Simulation summary

DFT-PBEsol gives random substitution of tantalum by titanium in Ta (Im3̄m, #229) (25.0 defects per 100 lattice sites) a typical Ti–Ti nearest-neighbor distance of 2.84 Å, a typical separation of Ti from its nearest Ta neighbour of 2.80 Å and a typical Ta–Ta nearest-neighbor distance of 2.80 Å.